When interstitial C near the interface of SiO2 on the polar faces of 4H-SiC (6.8 Å into the 4H-SiC from interface 1, the Si face, (0001), of 4H-SiC against SiO2, bonded to 1 C + 2 Si at charge +2, bonded to 1 C + 3 Si at charge -2) is calculated with HSE06 (remark: one site in one model), the net spin moment of the cell at charge -2 is 0.00 μ_B, the nearest-neighbour distance of the C atom (C–C), q = -2 is 1.47 Å and the intrinsic atomic orbital charge, C atom, q = -2 is -0.90 e.
We ran LAK ΔSCF on r²SCAN geometries on a Ti atom (bonded to 5 N at 1.91 to 2.21 Å; 2.0 Å from the defect's centre; in the electrode's outer plane against the amorphous HfO2) at an O vacancy (2.1 Å into the amorphous HfO2 from the electrode's outer plane) in a stack of amorphous HfO₂/amorphous SiO₂ stack sandwiched between TiN(001) electrodes with 1.7 additional oxygen atoms/nm² (remark: atoms' shifts narrowly missed their lab check; one small model of the interface; includes a wider rearrangement of the stack; atoms move off their sites) and found that its EB(Ti 2p3/2) relative to EF, calibrated to one measured peak is 455.35 eV and its Ti 2p XPS chemical shift from the mean line of the electrode interior in the defect-free stack is 0.35 eV.
When interstitial H in amorphous Ga-Zn oxide (Ga:Zn = 5:1) (charge -1, with H bonded to Zn at 1.68 Å, Ga at 1.72 Å, and 2.44 Å from the nearest O) is calculated with r²SCAN (remark: a learned potential made the glass; this method's wavenumbers just missed their lab check), the frequency of the highest harmonic H mode is 1597 cm^-1 and the H Bader charge is -0.43 e.
When the reaction Ru(dmbd)(CO)3 → Ru(dmbd)(CO)2* + CO (Ru(dmbd)(CO)3 = tricarbonyl(2,3-dimethylbutadiene)ruthenium) on amorphous Si₃N₄ film surface with NH₂ and NH site densities of 4.3 and 4.3 nm⁻², respectively (1.16 nm² surface unit cell, gas-phase pressure of 10 Pa) is calculated with transition-state theory on r²SCAN+rVV10 (remark: this method missed its lab check on sticking probabilities; its edge-sharing tetrahedra may be unusually reactive; one patch of a glass that a learned potential made; the slab has a lower form), the log10 of the net rate per site in s⁻¹ at 150 °C, for this reaction in the absence of competing ones is -12.8, the log10 of the net rate per site in s⁻¹ at 250 °C, for this reaction in the absence of competing ones is -10.5, the log10 of the net rate per site in s⁻¹ at 350 °C, for this reaction in the absence of competing ones is -8.8 and the log10 of the net rate per site in s⁻¹ at 450 °C, for this reaction in the absence of competing ones is -7.6.
We ran r²SCAN+rVV10 on one Pd atom on suspended single-layer 1H-WSe₂ with two adjacent Se2 double vacancies, each an empty column (in its adsorbed configuration) and found that its net Bader charge of Pd is -0.23 e, its μ_Pd (Hirshfeld) is 0.00 μ_B, its M_tot is 0 μ_B and its shortest Pd–W interatomic distance is 2.62 Å.
When the formation of the NH₃⁺/TiF⁻ ion pair in electron collisions with free TiF(NH₃) molecules is calculated with PBE0-D3(BJ)//ωB97X-D3(BJ) (remark: not checked against measurements; a ground state's spin is unsure), the thermodynamic threshold (T = 0 K) is 10.19 eV.
We ran r²SCAN+rVV10 on the reaction O-AlCl2* + H2O → O-AlCl(OH)* + HCl (co-reactant's ligand exchange; following O-H* + AlCl3 → O-AlCl2* + HCl; the grafted Al is bonded to one O and two OH of the surface) on hydroxylated (0001) surface of α-Al₂O₃ with a bridging OH density of 15.3 nm⁻² (surface cell area 1.37 nm²) (remark: the saddle covers only part of the step) and found that its transition-state interatomic distance of the H–Cl bond made in the reaction is 1.87 Å, its transition-state interatomic distance of the Al–O bond made in the reaction is 1.98 Å, its TS bond length of the O–H bond that is cleaved is 1.03 Å, its TS bond length of the Al–Cl bond that is cleaved is 3.02 Å and its minimum possible magnitude of the imaginary frequency at the saddle point is 63 cm^-1.
We ran HSE06 on r²SCAN geometries on an O atom (bonded to 2 In and 2 Ga; 3.71 Å from the defect) at an O vacancy holding two H (charge +2; as one H on metal and a hydroxyl; the missing O was bonded to 3 In and 1 Zn; nearest metals In at 1.8 Å, Zn at 2.0 Å, In at 2.4 Å, In at 2.6 Å and Ga at 3.5 Å) in amorphous form of InGaZnO₄ (remark: such values missed their lab check; a learned potential made the glass; includes a lasting rearrangement of the glass) and found that its ¹⁷O C_Q is -2.03 MHz.
We ran r²SCAN+rVV10 on the 10-cation-layer free-standing (112̄0) slab of hexagonal wurtzite GaN (P63mc) (under +2% biaxial strain, clean surfaces) (remark: not checked against measurements) and found that its mean cation–N bond length for 3-coordinate N at the surface is 1.88 Å and its average Bader charge of 3-fold coordinated surface N is -1.53 e.
When phosphosilicate glass with one P to eight Si is calculated with HSE06 on r²SCAN+rVV10 cells (remark: the glass is a bond-switching model), the theoretical E_gap with localized tail states counted is 7.10 eV.
We ran r²SCAN+rVV10//rev-vdW-DF2 on the reaction BH3* → BH2* + H* on Mo(110) (remark: not checked against measurements) and found that its ΔE of reaction with adsorbates at infinite separation is -0.29 eV.
We ran r²SCAN+rVV10 on a single Ru adatom at a square-microfaceted A step of Ru(0001) whose edge has Bi in every third site (remark: this method missed its lab check on barriers; the adatom is metastable, as it's lower once it enters or rearranges the surface; functionals disagree on its spin; the slab's magnetism may be an artefact; the added element's arrangement is assumed) and found that its terrace hopping barrier, upper terrace is 0.513 eV, its hopping activation energy along the base of the step is 1.459 eV, its activation energy for hopping down over the step edge, starting at the upper edge is 0.775 eV, its Ehrlich–Schwoebel barrier for hopping (step-descent saddle energy minus terrace saddle energy) is 0.530 eV, its step-descent barrier by exchange, from the upper step edge is 0.417 eV and its ES barrier for descent by exchange, E_saddle(step) − E_saddle(terrace) is 0.172 eV.
When an isolated Ti adatom on C49-type TiSi₂(021) with Si termination (surface reconstruction not considered) is calculated with PBEsol + transition-state theory with r²SCAN vibrations (remark: the same calculation in r2SCAN missed its lab check on pure metals' adatoms; uses lower magnetic states in which it wasn't relaxed; another, rearranged cut of this plane is lower; this ideal face wouldn't be stable in equilibrium), the lg D_defect (D in cm²/s, 300 °C, along [100]) is -15.0, the log10 of the mass-transfer surface diffusivity δs·Ds in cm^3/s along [100] at 100 °C, stoichiometric composition is -47.9, the log10 of the mass-transfer surface diffusivity δs·Ds in cm^3/s along [100] at 300 °C, stoichiometric composition is -34.5 and the log10 of the mass-transfer surface diffusivity δs·Ds in cm^3/s along [100] at 400 °C, stoichiometric composition is -30.7.
We ran ωB97X-D3(BJ) on the gas-phase reaction HN(CH3)2 + cyclo[OSiH2OSiH2OSiH2OSiH2] → CH3N(CH3)SiH2OSiH2OSiH2OSiH2OH (second reactant: a molecular model of a siloxane ring of four Si; surface modeled: silica) and found that its ΔS‡ (298 K, 1 bar, singlet path, vs. separated reactants) is -192.1 J/(mol K) and its ΔZPE‡ (singlet, relative to separated reactants) is 4.9 kJ/mol.
When N on O's site in amorphous In-Zn oxide (In:Zn = 1:1) (at an O site originally bonded to Zn at 1.97 Å, In at 2.17 Å, In at 2.17 Å, In at 2.22 Å) is calculated with HISS (remark: a learned potential made the glass; not checked against measurements, and a related check on crystals missed; one site in one model), the (+/−) defect level below the bottom of the conduction band is 0.88 eV and the (+/−) defect level above the top of the valence band is 1.88 eV.
When the second transition state in the aqueous cleavage of the Si-Si bond of SiH(GeH3)(SiH3)-SiH3 (a cluster model of SiGe) by HF2⁻ (3 further explicit waters, etchant at 1 mol/L, associative path; at this point: Si-Si breaks and 2 H transfers) is calculated with B3LYP-D4/C-PCM, the d(Si–Si) for the bond to the leaving group is 3.435 Å and the imag. freq. (abs. value) is 1123 cm^-1.
When Cu_Si in low quartz (SiO₂) (charge +1, spin 2, about C2 symmetry, nucleus: Cu with 4 O at 1.74 to 1.99 Å, part of the defect and with the most spin) is calculated with HSE06 (remark: transition-metal guests' couplings missed their lab check; a lower, rearranged state exists; much of the isotropic part may be the PAW potential's error; the orbital term is left out, and may be large), the isotropic hyperfine coupling constant a_iso for ⁶³Cu is -56.2 MHz.
When the reaction chain-C6* → 2 CCC* on Ir(211) (chain-C6: a chain of bare carbon atoms) is calculated with r²SCAN+rVV10//rev-vdW-DF2 (remark: not checked against measurements), the ΔE of reaction with adsorbates at infinite separation is -0.29 eV.
When the gas-phase dissociative ionization e⁻ + TaCl3(NMe2) → TaCl3⁺ + NMe2 + 2 e⁻ is calculated with PBE0-D3(BJ)//ωB97X-D3(BJ) (remark: not checked against measurements), the thermodynamic threshold (T = 0 K) is 11.31 eV.
We ran rev-vdW-DF2 on an adlayer of chd on Ru/Si-terminated CsCl-type RuSi(110) (0.97 nm² cell, chd: 1,3-cyclohexadiene) and found that its surface work function at 1.0 adsorbates/nm² is 4.19 eV, its mean atoms-in-molecules (Bader) net charge per adsorbate at 1.0 per square nanometre is -0.20 e, its surface work function at 2.1 adsorbates/nm² is 3.69 eV, its mean atoms-in-molecules (Bader) net charge per adsorbate at 2.1 per square nanometre is -0.28 e, its surface work function at 3.1 adsorbates/nm² is 3.64 eV and its mean atoms-in-molecules (Bader) net charge per adsorbate at 3.1 per square nanometre is -0.62 e.
When the reaction CH₃C(O)OOH + SiH₂(CH₃)(SiH₂OH) → CH₃COOH + SiH₂(CH₃)(OSiH₂OH) in aqueous solution (un-ionized molecules at 1 M in pure water, without explicit solvation) is calculated with LC-ωPBE-D3(BJ)/SMD//B3LYP-D4 (remark: checked against only a few measurements), the free energy of reaction ΔGr (T = 25 °C) is -542.3 kJ/mol.
When wurtzite AlN with 4.17% Mg and 4.17% Si on the cation sublattice (fully relaxed, single Al₄₄Mg₂Si₂N₄₈ SQS, single domain) is calculated with GGA-PBEsol (remark: not checked against measurements), the piezoelectric stress constant e33 is 1.57 C/m2, the piezoelectric stress constant e31 is -0.63 C/m2, the piezoelectric stress constant e15 is -0.34 C/m2 and the effective thin-film piezoelectric coefficient e31,f is -1.11 C/m2.
We ran RPBE on rescaled rev-vdW-DF2 geometries on Hf in place of one Al atom 4.0 Å below the Al-terminated Al3Ta(110) surface (remark: the same calculation in rev-vdW-DF2 missed its lab check on pure metals) and found that its substitutional formation energy E_form (Hf supplied by solid hafnium, Al removed to solid aluminum) is 0.66 eV.
We ran r²SCAN-D4//ωB97X-D3(BJ) on the insertion RhCl(CO)₂(g) + SiCl₂(g) → Rh(SiCl₃)(CO)₂(g) (remark: the same calculation in ωB97M-V missed its lab check on transition metals' reaction enthalpies) and found that its heat of reaction ΔH at 298 K is -229.8 kJ/mol.
When an isolated pair of neutral Mn and Xe atoms (lowest electronic state found, spin-unrestricted) is calculated with scalar-relativistic r²SCAN, the expectation value of the total spin-squared operator S² at r = 0.3 Å is 0.76, the expectation value of the total spin-squared operator S² at r = 0.35 Å is 0.76, the expectation value of the total spin-squared operator S² at r = 0.4 Å is 0.76, the expectation value of the total spin-squared operator S² at r = 0.45 Å is 0.76, the expectation value of the total spin-squared operator S² at r = 0.5 Å is 0.76 and the expectation value of the total spin-squared operator S² at r = 0.6 Å is 0.75.
When the gas-phase oxidative insertion of Ir(Me-amd)(CO)₂ into NH₃ to form IrH(Me-amd)(NH₂)(CO)₂ (Me-amd: N,N'-dimethylacetamidinate) is calculated with ωB97X-D3(BJ), the ΔS‡ (298 K, 1 bar, singlet path, vs. separated reactants) is -153.8 J/(mol K) and the ΔZPE‡ (singlet, relative to separated reactants) is -5.1 kJ/mol.
We ran ωB97M-V//ωB97X-D3(BJ) on gaseous SiHBr2I (name: dibromoiodosilane) and found that its Si 3p weight in the excess-electron MO of the relaxed anion is 24 %, its I 5p weight in the excess-electron MO of the relaxed anion is 24 %, its Si 3s weight in the excess-electron MO of the relaxed anion is 23 %, its Br 4p weight in the excess-electron MO of the relaxed anion is 22 % and its RMS radius of the excess-electron orbital in the relaxed anion is 2.4 Å.
When dissociative electron attachment to gas-phase B(SH) giving B⁻ + SH is calculated with B2GP-PLYP-D3(BJ)//ωB97X-D3(BJ) (remark: not checked against measurements), the thermodynamic threshold (T = 0 K) is 3.77 eV.
When Zn_Si in 4H-SiC in P6₃mc (4H phase, 1×10²⁰ cm⁻³ defects on Si h sites, charge state -2, without free-carrier scattering, orientationally averaged) is calculated with PBEsol (partly with r²SCAN force constants) + T-matrix and Boltzmann transport (remark: the same calculation in r2SCAN missed its lab check on dopants that give free carriers; the defect's scattering is probably a little low; from a small supercell, whose images affect the defect strongly), the kL (T = 200 K) is 334 W/m·K, the kL (T = 400 K) is 138 W/m·K and the kL (T = 600 K) is 92.7 W/m·K.
We ran r²SCAN on r²SCAN+rVV10 geometries on a surface Ru atom (bonded to H, 6 Al and 4 Ru, and to 2 C of the adsorbate; 0.2 Å above the adsorbate-free surface's top heavy atom) beside reacted ZnEt2 (split into C2H5Zn (on Ru) and C2H5 (on Ru)) on clean RuAl(110) (adsorbate coverage of 1.00 per nm²) (remark: other products may be lower) and found that its ground-state Bader charge of Ru is -1.33 e and its q_Bader(Ru) with the core hole (hole charge included) is -1.23 e.
We ran ωB97M-V/SMD//B3LYP-D4 on F⁻ attack on a Si(NH₂)₃-NHSi(CH₃)₃ cluster representing SiCN with Si–N bond rupture in aqueous medium (3 extra explicit H2O, [etchant] = 1 M, associative pathway) (remark: this method missed its lab check) and found that its product complex (PC) electronic energy relative to infinitely separated reactants is -63.2 kJ/mol.
When the reaction Rh(acac)3* → Rh(CH3C(O)CHC(CH2)O)(acac)2* + H* on Rh(111) precovered with 3.8 CO per nm² (1.57 nm² cell, acac: acetylacetonate) is calculated with rev-vdW-DF2 (remark: the barrier may be too high, as the path starts above the reactants' lowest state), the breaking C-H bond distance at the TS is 1.44 Å, the transition-state imaginary-mode wavenumber with immobile slab atoms, sign dropped is 723 cm^-1, the q_Bader(ads) at the TS is -0.05 e and the ZPE correction to Ea,fwd is -0.15 eV.